1. LaYRu4Sb4 [C2/m]: DFT-PBE mean distance from the Sb site to its 5 nearest neighbours 2.644 Å